With PBEsol, we obtain for MgTiPt2 (Fm-3m) a magnetic moment of 0.00 μB per atom.